Computed values

r2SCAN molecular dynamics gives one impact of a neutral 25 eV Ar atom on surface obtained by adding 16.9 F atoms per nm² to pristine Si(100) with tilted dimers in p(2×2) order (impinging along the normal, aimed 0.1 Å from the highest Si, with the line 1.43 Å from an F atom 0.7 Å over the top and 1.53 Å from an F atom 0.7 Å over the top, surface at 0 K) (remark: the total energy wasn't well conserved; one trajectory, not a mean) a kinetic energy of all atoms neither sputtered nor reflected at the end of the run (536 fs) of 5.15 eV, a net potential energy gained by the end of the 536 fs simulation of 8.87 eV and an energy transferred to the surrounding solid, modelled by damping, over the full 536 fs trajectory of 7.83 eV.
r2SCAN molecular dynamics gives one impact of a neutral 25 eV Ar atom on α-cristobalite SiO2(101) with 4.9 single silanols per nm² (incident along the normal, on a line that passes 0.60 Å from H 0.1 Å above the top and 1.31 Å from O 0.3 Å below the top, slab at 0 K) (remark: the total energy wasn't well conserved; one trajectory, not a mean) a kinetic energy of all atoms neither sputtered nor reflected at the end of the run (236 fs) of 7.44 eV, a net potential energy gained by the end of the 236 fs simulation of 9.06 eV and an energy transferred to the surrounding solid, modelled by damping, over the full 236 fs trajectory of 9.24 eV.